Calculations on the reaction OH* + PhPO3H2 → C6H6O3P* + H2O (PhPO3H2 = phenylphosphonic acid) on amorphous Al2O3 with 7.2 OH per nm² (1.11 nm² cell, gas at 10 Pa) with transition-state theory on HSE06-D3(BJ)//r2SCAN+rVV10 (remark: not checked against measurements; one patch of a glass that a learned potential made; the slab has a lower form; with estimated vibrations) yield a Arrhenius activation energy of desorption of the gaseous product (250 °C) of 0.88 eV and a log10 of the rate constant of desorption of the gaseous product in s⁻¹ (250 °C) of 7.9.
Calculations on a Zn atom (with a share of the trapped electrons; neighbours O at 1.98, 1.99 and 2.02 Å; nearest metal In at 2.66 Å; 4.3 Å from the defect) at interstitial H (charge -1; as a hydroxyl; nearest metals Ga at 2.5 Å, In at 2.6 Å, In at 2.9 Å, Ga at 2.9 Å and In at 3.0 Å) in low-density a-InGaZnO₄ model with ρ = 5.24 g·cm⁻³ with LAK on r2SCAN geometries (remark: such values missed their lab check; a learned potential made the glass; metals trap two of the electrons, and in HSE06 such forms are almost never as stable as charge +1; includes a lasting rearrangement of the glass) yield a quadrupole coupling C_Q of ⁶⁷Zn of 10.7 MHz and a field-gradient asymmetry η of 0.74.
Calculations on the reaction Si-O + HCl → Si-Cl + H-O of one molecule with one Si-O bond in amorphous SiO2 (at one 1.62 Å bond picked as typical, with the attacked Si bonded to 4 O, and the leaving O to 2 Si at an angle of 142° to the bond) with PBE0-D3(BJ) on r2SCAN+rVV10 geometries (remark: barely checked against measurements; a learned potential made the glass; probably about 0.2 eV too low, to judge by coupled cluster on molecules) yield a transition-state energy (relative to the free gas and the empty glass) of 1.73 eV and an activation barrier (from the molecule's lowest state beside the bond) of 2.07 eV.
Calculations on the dissociation of adsorbed CHNH₂ into adsorbed CNH₂ and H on Ru(10-15) with rev-vdW-DF2 (remark: not checked against measurements) yield a reaction energy (each species adsorbed separately) of -0.61 eV.
With PBEsol (partly with r2SCAN force constants) + T-matrix and Boltzmann transport, we obtain for aluminum substituting for indium in InP (charge-neutral) (remark: the same calculation in r2SCAN missed its lab check) a lattice thermal conductivity at 300 K (1e17 defects/cm³) of 51.1 W/(m K), a lattice thermal conductivity at 300 K (1e18 defects/cm³) of 50.5 W/(m K), a lattice thermal conductivity at 300 K (1e19 defects/cm³) of 45.8 W/(m K), a lattice thermal conductivity at 300 K (1e20 defects/cm³) of 28.7 W/(m K) and a lattice thermal conductivity at 300 K (1e21 defects/cm³) of 12.1 W/(m K).
With r2SCAN+rVV10, we obtain for the reaction Ge (adatom) + As (top layer) → Ge (top layer) + As (adatom) (incorporation of an adatom) on clean Si(001)-(2×1) with its surface layer replaced by As (surface cell area 2.36 nm²) (remark: not checked against measurements; includes a rearrangement of the surface) an incorporation energy (negative if favourable) of 0.51 eV.
Calculations on loss of a C atom from CCO* to the Mo(321) surface, leaving CO* + C* with r2SCAN+rVV10//rev-vdW-DF2 (remark: not checked against measurements) yield a reaction energy (each species adsorbed separately) of 0.06 eV.
With rev-vdW-DF2//r2SCAN+rVV10, we obtain for the reaction Hf(OCH3)* + F* + Si(CH3)3(OCH3)(g) → Hf(OCH3)2* + SiF(CH3)3(g) at a top Hf atom (originally bonded to 6 F) on amorphous-phase HfF₄ (surface unit cell of 1.39 nm²) (remark: not checked against measurements; one site of one small amorphous model) a reaction energy of the ligand's uptake of -0.45 eV.
With transition-state theory on r2SCAN+rVV10 (no better than guessing on published processes), we obtain for the initial uptake of MoO2Cl2 after the inhibitor butanal (100 Pa; a full layer wherever it stays) on clean Mo(110) compared with amorphous HfO₂ with an OH density of 6.7 nm⁻² (P_prec = 10 Pa) (remark: this method missed its lab check on sticking probabilities; first steps on ideal surfaces, not a film's selectivity; one patch of a glass that a learned potential made; this approach missed its lab check on selectivity; uptake on HfO2 is rough; uptake on Mo(110) is rough) a log10 of the uptake rate on Mo(110) over that on HfO2 (250 °C) of -10.8, a log10 of the uptake rate on Mo(110) over that on HfO2 (400 °C) of -9.4 and a log10 of the uptake rate on Mo(110) over that on HfO2 (550 °C) of -8.5.
With ωB97M-V//ωB97X-D3(BJ), we obtain for the EI fragmentation pathway SrS + e⁻ → Sr⁺ + S + 2e⁻ (gas phase) (remark: not checked against measurements) a thermochemical threshold energy at 0 K of 9.13 eV.
Calculations on regular network Al-O bond near the interface of a-InGaZn₄O₇ with an a-Al₂O₃ overlayer (0.9 Å into the amorphous Al2O3 from interface 1, total charge 0, reaction: Al-O + H2 → Al-H + H-O) with HSE06 + transition-state theory with a kT/h prefactor (remark: one path at one site in one model; the reactants have a lower arrangement; not checked against measurements) yield a log10 of the zero-point-corrected forward rate per second (at 125 °C) of 2.0 and a log10 of the zero-point-corrected forward rate per second (at 400 °C) of 6.7.
With DFT (r2SCAN), we obtain for an SnS-type monolayer of SnTe (at +4% biaxial strain, in a form with no polar shift, on the polar form's lattice) (remark: not checked against measurements) an energy relative to the polar form of 148.63 meV per 4-atom cell.
Calculations on the surface reaction SiF₂CH₃_ads → CH₃_ads + SiF₂_ads on CoSi₂(111), Si termination with harmonic transition-state theory on RPBE//rev-vdW-DF2 yield a log10 of the forward rate constant in s⁻¹ (200 °C) of 3.5, a log10 of the forward rate constant in s⁻¹ (300 °C) of 4.9, a log10 of the forward rate constant in s⁻¹ (400 °C) of 6.0 and a log10 of the backward rate constant in s⁻¹ (300 °C, per site at unit coverages) of 7.2.
With PBEsol on r2SCAN+rVV10 geometries, we obtain for a free-standing (-111) film of 6 cation layers cut from monoclinic (P21/c) HfO2 (bare, doped with 1 Si for Hf per 44 Å² cell, dopants in the outermost cation layer) (remark: not checked against measurements) a solution energy (taking up α-cristobalite and giving off monoclinic HfO2) of 1.010 eV per Si and a change on doping in the vacuum-level step (face near the dopants minus far face) of 0.71 eV.
With rev-vdW-DF2, we obtain for an ordered monolayer of the phosphonic acid C11H23O3P (R-PO(OH)2 → RPO3H* + ½ H2, R = undec-10-enyl) on Co(0001) (clean surface) (3.81 × 10¹⁴ molecules/cm², 1 per cell) (remark: this kind of calculation missed its lab check; such tilts were far too large) a tilt of the tails from the surface normal of 51 degrees.
Calculations on interstitial F at the coincidence interface of Al3Sc(111) with N-terminated TiN(111) (one solute atom per 0.87 nm², matched at 1:4 surface cells, rotated by 0°, TiN strained by -3.4% and -3.4%) with RPBE (remark: not checked against measurements; an idealized interface, with no sites tried inside the TiN) yield a segregation energy from an interstitial site in bulk Al3Sc (negative if bound) (most stable site) of -0.92 eV.
Calculations on a missing yttrium atom in cubic Y₂O₃ (charge -2, spin 1/2, on the Y site with 6 O at a mean 2.28 Å, about C1 symmetry, nucleus: O with 4 Y at 2.27 to 2.37 Å, 2.76 Å from the atom with the most spin) with r2SCAN on HSE06 geometries (remark: this charge is never the stable one; in a test radical the isotropic part was over 25% off the all-electron value) yield an isotropic ¹⁷O hyperfine coupling a of -9.60 MHz and an axial ¹⁷O hyperfine coupling b (A∥ = a + 2b) of -10.6 MHz.
Calculations on CH3C(C)(CH3)NH2 adsorbed on Rh(111) with rev-vdW-DF2 yield a net Bader charge on the adsorbate of -0.08 e, a work function change on adsorption (one adsorbate per 1.01 nm²) of -1.27 eV and a highest harmonic wavenumber of the adsorbate of 3439 cm-1.
Calculations on cleavage on the (10-10) plane of GaN (P6₃mc, no. 186) (WZ, layer spacing at cut 1.84 Å, both faces Ga–N terminated) with DFT (r2SCAN) yield a rigid separation energy (at a rigid opening of 1.4 Å) of 3.795 J/m², a rigid separation energy (at a rigid opening of 1.9 Å) of 4.318 J/m², a rigid separation energy (at a rigid opening of 2.6 Å) of 4.616 J/m², a rigid separation energy (at a rigid opening of 3.6 Å) of 4.742 J/m² and a rigid separation energy (rigidly separated, far apart) of 4.783 J/m².
Calculations on molybdenum substituting for silicon in 4H-SiC (P6₃mc, no. 186) (4H polytype, quasicubic silicon site, +2 charge state, defect density 1 × 10²⁰ cm⁻³, without phonon-electron scattering, orientational average) with HSE06 (partly with r2SCAN force constants) + T-matrix and Boltzmann transport (remark: the same calculation in r2SCAN missed its lab check on dopants that give free carriers; the defect's scattering is probably a little low; from a small supercell, whose images affect the defect strongly) yield a reduction of the lattice thermal conductivity at 300 K of 63 % and an added thermal resistivity at 300 K of 3.6 m K/kW.
With RPBE//rev-vdW-DF2, we obtain for the reaction CF2C(O)O* → CFC(O)O* + F* on Cu(111) an activation barrier from the adsorbed reactant of 0.71 eV.
Calculations on the sublimation Zr2(C8H13O3)2(OiPr)6(s) → Zr2(C8H13O3)2(OiPr)6(g) (C8H13O3 has SMILES CC([O-])=CC(=O)OC(C)(C)C) (molecular solid, P-1, 2 f.u. per primitive cell) with rev-vdW-DF2 (remark: this method missed its lab check on differences between like compounds; probably too high, as the crystal has no thermal expansion or disorder; a very soft mode may overstate the entropy and pressure) yield a sublimation entropy at 298 K and 1 bar of 336 J/(mol K).
With rev-vdW-DF2, we obtain for the transition state for H penetration into the Pt(111) surface (H areal density 2.1 nm⁻², path endpoints: lowest-energy subsurface sites ≤ 2.15 Å and 2.15–4.3 Å deep) a vibrational frequency of H in the fixed host (lower of two modes across the path) of 1335 cm⁻¹ and a vibrational frequency of H in the fixed host (higher of two modes across the path) of 1341 cm⁻¹.
Calculations on gaseous TiCl(OEt) (name: chloro(ethoxo)titanium) with PBE0-D3(BJ)//ωB97X-D3(BJ) (remark: the singlet is spin-contaminated, so the true gap is probably about twice this) yield an electronic energy of the singlet relative to the triplet of 0.42 eV.